Sc4Pd2In5 (P2/m, monoclinic); r²SCAN; G: 38.4 GPa; Young's modulus: 99.2 GPa; Poisson ratio: 0.29; D_calc: 6.84 g/cm^3; inverse volume compressibility: 78.0 GPa; universal anisotropy index A^U: 0.48
ScZrBi (I4/mmm, tetragonal); r²SCAN; G: 35.1 GPa; Young's modulus: 91.8 GPa; Poisson ratio: 0.31; D_calc: 7.87 g/cm^3; inverse volume compressibility: 79.0 GPa; universal anisotropy index A^U: 0.61